First-principles data

Task: estimate the PBEsol, for the best-conducting or the mean polarisation result for ordered AgTe0.25S1.75 (R3) (wavelength: 633, thickness: 200).
Answer: energy of the lowest-lying plasmon mode for the most conducting or the mean polarization 1.68 eV

Q: What does r2SCAN, for the best-conducting or the mean polarisation give for BaPd2InSn (P4/nmm)?
A: The energy of the lowest-lying plasmon mode for the most conducting or the mean polarization is 10.87 eV.

Task: estimate the r2SCAN, for the best-conducting or the mean polarisation result for Li2MgPb3 (P-3m1).
Answer: energy of the lowest-lying plasmon mode for the most conducting or the mean polarization 3.28 eV

Task: estimate the PBE, for the best-conducting or the mean polarisation result for ZnPdCl5 (I-4) (wavelength: 633, thickness: 10).
Answer: energy of the lowest-lying plasmon mode for the most conducting or the mean polarization 2.54 eV

Q: What does r2SCAN+rVV10, for the best-conducting or the mean polarisation give for BaZnGe (P6_3/mmc)?
A: The energy of the lowest-lying plasmon mode for the most conducting or the mean polarization is 10.73 eV.

Q: What does r2SCAN, for the best-conducting or the mean polarisation give for SrCu2Ga (R-3m)?
A: The energy of the lowest-lying plasmon mode for the most conducting or the mean polarization is 3.21 eV.

Q: What does PBE, for the best-conducting or the mean polarisation give for Na4TlSe (Cmcm) (wavelength: 633, thickness: 10)?
A: The energy of the lowest-lying plasmon mode for the most conducting or the mean polarization is 1.73 eV.

Task: estimate the r2SCAN, for the best-conducting or the mean polarisation result for CaY3Pd4 (Im-3m) (remark: above a zero of ε1 at 3.01 eV that is too damped to count).
Answer: energy of the lowest-lying plasmon mode for the most conducting or the mean polarization 10.28 eV

Task: estimate the r2SCAN, for the best-conducting or the mean polarisation result for Li2RhCu (P-6m2) (wavelength: 633, thickness: 10).
Answer: energy of the lowest-lying plasmon mode for the most conducting or the mean polarization 8.39 eV

Q: What does r2SCAN, for the best-conducting or the mean polarisation give for Na2CdBi (Fm-3m) (remark: above a zero of ε1 at 0.90 eV that is too damped to count)?
A: The energy of the lowest-lying plasmon mode for the most conducting or the mean polarization is 9.72 eV.

Q: What does r2SCAN, for the best-conducting or the mean polarisation give for half-Heusler MgNiSb?
A: The energy of the lowest-lying plasmon mode for the most conducting or the mean polarization is 2.11 eV.

Q: What does r2SCAN, for the best-conducting or the mean polarisation give for CaGaSn (Pnma) (remark: above a zero of ε1 at 0.72 eV that is too damped to count)?
A: The energy of the lowest-lying plasmon mode for the most conducting or the mean polarization is 12.86 eV.

Q: What does r2SCAN, for the best-conducting or the mean polarisation give for ScPdGe (Pnma)?
A: The energy of the lowest-lying plasmon mode for the most conducting or the mean polarization is 15.69 eV.

Task: estimate the r2SCAN+rVV10, for the best-conducting or the mean polarisation result for BaAl2 (Fd-3m).
Answer: energy of the lowest-lying plasmon mode for the most conducting or the mean polarization 11.14 eV

Q: What does PBEsol, for the best-conducting or the mean polarisation give for Mg2B (Pnma) (wavelength: 250, thickness: 10)?
A: The energy of the lowest-lying plasmon mode for the most conducting or the mean polarization is 13.98 eV.

Q: What does r2SCAN, for the best-conducting or the mean polarisation give for CaCu5-type SrCu5?
A: The energy of the lowest-lying plasmon mode for the most conducting or the mean polarization is 7.15 eV.